DFT results

1. Ru(CH3NC(CH3)NCH2)(Me-amd)(CO)2 adsorbed on Al-terminated RuAl(100), Me-amd: N,N'-dimethylacetamidinate: rev-vdW-DF2 (remark: some starts fell apart, so it may be short-lived) nearest surface Al distance from adsorbate Ru 2.83 Å, nearest surface Al distance from adsorbate C 2.06 Å, nearest surface Al distance from adsorbate N 1.97 Å, longest ruthenium-nitrogen bond length in the adsorbate 2.28 Å, longest carbon-nitrogen bond length in the adsorbate 1.53 Å, C-C bond length of the adsorbed species 1.51 Å